Calculated properties

monoclinic LiCa6Mg4ScS12 (C2, #5), (10-2)-oriented surface by r2SCAN+rVV10 => surface energy 0.60 J/m2
tetragonal Hf4TaN5 (I4/m, #87), (001)-oriented surface by r2SCAN => surface energy 1.56 J/m2